Simulation summary

PBE gives Ga<sub>4</sub>NPSb<sub>2</sub> (R3m) an atomic volume of 23.1 Å3/atom.

r2SCAN predicts that Sr<sub>2</sub>NbWO<sub>6</sub> (P4/m) (under 4 GPa pressure) has an atomic volume of 12.7 Å3/atom.